Calculated properties

According to DFT-r2SCAN, SnO2 (P42/mnm) heavily doped with Mo to 1.1×10²¹ cm⁻³ (4.17% substitution of Sn) (periodic charge-neutral doping, pristine r2SCAN lattice constants, SOC not included) (remark: not checked against measurements; dopant states pin the Fermi level, so the carrier count is an estimate) has a mean energy of the minority-spin Mo d level in the conduction band (above the valence band edge) of 3.89 eV, a bottom of the minority-spin Mo d level in the conduction band (above the valence band edge) of 3.53 eV, a top of the minority-spin Mo d level in the conduction band (above the valence band edge) of 4.45 eV, a minority-spin Mo d-level occupancy in the CB of 0.0 % and a share on Mo of the minority-spin Mo d level in the conduction band of 68 %.
According to TASK on r2SCAN geometries, β-Ga2O3 (C2/m) with 8.33% Mo occupancy of the Ga sublattice (N_Mo = 3.2×10²¹ cm⁻³) (ordered array of neutral impurities, 6 nearest-neighbor O, pure host's r2SCAN lattice, spin-orbit coupling neglected) (remark: not checked against measurements) has a mean energy of the minority-spin Mo d level in the conduction band (above the valence band edge) of 6.50 eV, a bottom of the minority-spin Mo d level in the conduction band (above the valence band edge) of 6.15 eV, a top of the minority-spin Mo d level in the conduction band (above the valence band edge) of 6.90 eV, a minority-spin Mo d-level occupancy in the CB of 0.0 % and a share on Mo of the minority-spin Mo d level in the conduction band of 77 %.